A neutral La vacancy defect in orthorhombic La2ZrO5 [Cmcm, no. 63] (32-atom cell, from the pure elements) was studied in r²SCAN, where its formation enthalpy equals 12.45 eV.
A neutral O vacancy defect (site 1 of 3) in orthorhombic SnAl2O4 [Ama2, no. 40] (42-atom cell, from the pure elements) was studied in HSE06, where its formation enthalpy equals 5.85 eV.
A neutral N vacancy defect in orthorhombic GaBNP [Pmc2_1, no. 26] (32-atom cell, from the pure elements) was studied in HSE06 (remark: doubtful: it includes the strain energy of another functional's geometry), where its formation enthalpy equals 2.87 eV.
Within r²SCAN, a neutral Hg self-interstitial in beta-Hg [I4/mmm, no. 139] (32-atom cell, from the pure elements) (remark: doubtful) is found to have a formation enthalpy of 0.32 eV.
A neutral As-on-Ga antisite (site 2 of 4) in Ga8AsSb7 [P2] (32-atom cell, from the pure elements) was studied in PBEsol, where its formation enthalpy equals 1.43 eV.
A neutral S vacancy defect (site 1 of 5) in trigonal Hf2Zr2TaS10 [P-3m1, no. 164] (45-atom cell, from the pure elements) was studied in SevenNet-0 (machine-learned potential) (remark: doubtful: it includes the strain energy of another functional's geometry), where its formation enthalpy equals 2.54 eV.
A neutral Sb-on-As antisite (site 6 of 6) in Ga5Al2As6Sb [Cm] (42-atom cell, from the pure elements) was studied in r2SCAN+D3(BJ)-ATM+SOC (remark: doubtful: it includes the strain energy of another functional's geometry), where its formation enthalpy equals 0.53 eV.
A neutral Pt antisite on the La site in tetragonal Mg2LaPt2 [P4/mmm, no. 123] (30-atom cell, from the pure elements) was studied in r2SCAN+D3(BJ)-ATM, where its formation enthalpy equals 2.70 eV.